Ta4TbC5 in No. 166 | PBEsol | full-QHA α_V/3 at 300 K (PBEsol): 6.5 ppm/°C | fraction of the positive thermal expansion canceled by negative-Grüneisen modes at 300 K (PBEsol): 0.0 % | magnitude of the PBEsol mean coefficient of linear thermal expansion α_L at 300 K: 6.2 ppm/°C
BiIn13Ba2Te2 in No. 63 | r2SCAN+rVV10 | formation enthalpy: -0.43 eV/atom
RhBa2Ge in No. 187 | r²SCAN | net magnetic moment μ: 0.00 Bohr magnetons per atom
Y2PSe in No. 123 | r²SCAN | r2SCAN square-wire resistivity ρ (w = 8 nm, T = 300 K): 29.8 micro-ohm cm | electron–phonon resistivity ρ_e-ph at 300 K times mass density: 88.6 μΩ cm g/cm³
K2TeSe2 in No. 36 | r²SCAN | static dielectric constant ε_0: 11.9
Al3BC in No. 194 | r2SCAN+rVV10 | net magnetic moment μ: 0.00 Bohr magnetons per atom
Y2CaTe2Br4 in No. 12 | r2SCAN+rVV10 | cell volume per atom: 34.3 A^3/atom
YMg3Al5Si3N12 in P1 | r²SCAN | formation enthalpy: -1.49 eV/atom